{"compound": "monoclinic Si₆GeC₃Sn₂", "space_group": "Cm", "method": "rev-vdW-DF2", "remark": "doubtful: the cell and its end members may not have kept one structure", "energy of mixing from Si3Ge2Sn and Si3C2Sn in the Cm structure [meV/atom]": -61.33}